We ran HSE on Al6 O13 Pb4 [#217] and found that its computed band gap is 3.7 eV.
When Ba4 F16 Ge1 Zn3 [#1] is calculated with HSE, the computed band gap is 5.7 eV.